DFT results

When an In atom (neighbours O at 2.08, 2.13, 2.17 and 2.20 Å; H at 1.86 Å; nearest metal In at 3.15 Å; 1.86 Å from the defect) at an O vacancy holding one H (charge +1; as H on metal; the missing O was bonded to 3 In; nearest metals In at 2.0 Å, In at 2.0 Å, In at 2.2 Å, Zn at 3.3 Å and In at 3.6 Å) in amorphous In-Zn oxide (In:Zn = 5:1) is calculated with LAK on r2SCAN geometries (remark: such values missed their lab check, which had only other elements; a learned potential made the glass), the ¹¹⁵In quadrupolar coupling constant C_Q is 149 MHz and the asymmetry parameter η of the electric field gradient tensor is 0.61.
When an In atom (with a share of the trapped electrons; neighbours O at 2.10, 2.15, 2.24 and 2.41 Å; nearest metal In at 2.81 Å; 2.6 Å from the defect) at interstitial H (charge -1; as a hydroxyl; nearest metals Ga at 2.4 Å, In at 2.5 Å, In at 2.6 Å, In at 2.6 Å and In at 2.9 Å) in amorphous indium gallium oxide with an atomic In:Ga ratio of 2:1 is calculated with LAK on r2SCAN geometries (remark: such values missed their lab check, which had only other elements; a learned potential made the glass; it may ionize in a larger cell; metals trap two of the electrons, and in HSE06 such forms are almost never as stable as charge +1), the ¹¹⁵In quadrupolar coupling constant C_Q is -334 MHz and the asymmetry parameter η of the electric field gradient tensor is 0.60.
When an In atom (bonded to 6 O at 2.14 to 2.28 Å) in amorphous InGaZnO_x (In/Ga/Zn molar ratio 3/2/1) (defect-free, quenched sample 7) is calculated with LAK on r2SCAN geometries (remark: such values missed their lab check, which had only other elements; a learned potential made the glass), the ¹¹⁵In quadrupolar coupling constant C_Q is -131 MHz.
When an In atom (bonded to 5 O and 1 H; to 6 O without the defect; 2.06 Å from the defect) at interstitial H (charge -1; as H on metal; nearest metals In at 1.8 Å, In at 2.1 Å, In at 2.8 Å, In at 2.9 Å and In at 3.5 Å) in amorphous indium gallium oxide with an atomic In:Ga ratio of 3:1 is calculated with LAK on r2SCAN geometries (remark: such values missed their lab check, which had only other elements; a learned potential made the glass; usually not the lowest form at this charge), the ¹¹⁵In quadrupolar coupling constant C_Q is 157 MHz.
When an In atom (bonded to 6 O at 2.01 to 2.58 Å) in amorphous indium zinc oxide with an atomic In:Zn ratio of 2:1 (defect-free, quenched sample 8) is calculated with r2SCAN with semicore states (remark: such values missed their lab check, which had only other elements; a learned potential made the glass; the sign means little, as η is near 1), the ¹¹⁵In quadrupolar coupling constant C_Q is -363 MHz.
We ran r2SCAN on an In atom (bonded to 5 O; 3.74 Å from the defect) at an O vacancy with one H 3.9 Å away (charge -1; as H on metal; the missing O was bonded to 2 In and 1 Zn; the metals nearest to the vacant site are Ga at 1.1 Å, Zn at 1.8 Å, Zn at 2.0 Å, In at 3.3 Å and Zn at 3.4 Å) in amorphous InGaZnO_x (In/Ga/Zn molar ratio 3/1/1) (remark: such values missed their lab check, which had only other elements; a learned potential made the glass; it may ionize in a larger cell; metals trap two of the electrons, and in HSE06 such forms are almost never as stable as charge +1) and found that its ¹¹⁵In quadrupolar coupling constant C_Q is 307 MHz and its asymmetry parameter η of the electric field gradient tensor is 0.54.